Ca₄Pd₄LiZn (C2/m) by r²SCAN → formation energy per atom -0.65 eV atom⁻¹
Ba3S2Te (P-3m1), on the lattice of Pb3S2Te by r²SCAN → frequency of the lowest Γ-point optical mode (negative values denote imaginary frequencies) 88.67 cm-1
HgZnSn₂As₄ (I4̄), cell parameters taken from HgZnSn₂Sb₄ by PET-OMAD-S (machine-learned potential) (remark: without LO-TO splitting) → highest optical phonon frequency at Γ 169 cm-1
Au₂ZnIn₂Se₄S (Cm) by PBEsol (remark: without LO-TO splitting) → highest optical phonon frequency at Γ 310 cm-1
MgCd₃SeTe₂S (Pm) by PBEsol → formation energy per atom -0.59 eV atom⁻¹
MgCd₂BeS₄ (Pm) by PBEsol → me* 0.20 m_0
Ca₂AlSi₃ (Imm2) by BEEF-vdW → cell volume per atom 21.2 A^3/atom
Cu₂CdSiSeTe₃ (Cm) by LDA → calculated minimum direct energy gap 0.322 eV
CaPbF₆ (R3̄) by WC → me* 0.62 m_0
Li2AuCu3 (P4/mmm) by LDA (remark: doubtful: it includes the strain energy of another functional's geometry) → formation energy per atom 0.00 eV atom⁻¹
Sn₂Si₃ (Cm) by vdW-DF2 → cell volume per atom 27.8 A^3/atom
Sn₄PbSe₅ (I4/m), at p = 8 GPa by SOGGA (remark: without LO-TO splitting) → highest optical phonon frequency at Γ 159 cm-1
K₂SnSeTe (P2₁/m) by BLYP → me* 0.36 m_0
BaCu₂O₄ (I4₁/a) by PET-OMat-S (machine-learned potential) → cell volume per atom 13.8 A^3/atom
PbB₂SnO₆ (R3̄), +2% axial strain in the [0001] direction by r²SCAN0+SOC → calculated energy gap 5.89 eV
InGa₃As₄ (Pmm2), biaxially strained by +1% in the (010) plane by HSE06 → calculated energy gap 0.76 eV [measured: In0.25Ga0.75As (alloy, F-43m): band gap = 1.18 eV (film, strained on GaAs, optical measurement)]
InAl₂P₃ (Pmn2₁) by r²SCAN (remark: without LO-TO splitting) → highest optical phonon frequency at Γ 454 cm-1
In2Te5 (I4/m) by PBEsol → θD from the mean sound velocity 160.3 K
ScHf₃Zr₂ (P6̄2m) by r²SCAN → cell volume per atom 22.9 A^3/atom
NaSrSb (F4̄3m) by PET-MAD-S 1.6 (machine-learned potential) → cell volume per atom 36.8 A^3/atom
SnSiC₂ (Cm) by PET-OMat-S (machine-learned potential) → cell volume per atom 13.5 A^3/atom
MgBe₃O₄ (P6₃mc) by r²SCAN → mean κ_lat (T = 300 K) 23.31 W/(m K), 300 K lattice thermal conductivity (LTC) transverse to the c axis 17.29 W/(m K), lattice thermal conductivity in the c direction at room temperature 35.34 W/(m K), isotopically pure lattice thermal conductivity κ_pure at room temperature, averaged over x, y and z 23.63 W/(m K)
MoVAl₆ (P4/mmm) by HSE06 → cell volume per atom 14.6 A^3/atom
Hf3SnO8 (P2) by SOGGA11 → cell volume per atom 12.4 A^3/atom